{"compound": "α-cristobalite SiO2(101) with 4.9 single silanols per nm²", "system": "reaction O-Ta(NtBu)(NEtMe)2* + H2O → O-Ta(NtBu)(NEtMe)(OH)* + HNEtMe (co-reactant's ligand exchange; following O-H* + Ta(NtBu)(NEtMe)3 → O-Ta(NtBu)(NEtMe)2* + HNEtMe; the grafted Ta is bonded to one O of the surface), 1.63 nm² cell", "method": "r²SCAN+rVV10", "remark": "the reference surface relaxed to a lower form", "calculated post-reaction bandgap of the thin slab with surface states included and any volatile product desorbed [eV]": 3.77}